Computed values

* tetragonal LiO6PZr2 (P4/mmm): DFT (PBE) lowest Γ-point phonon frequency excluding acoustic modes (imaginary reported as negative) -396.9 1/cm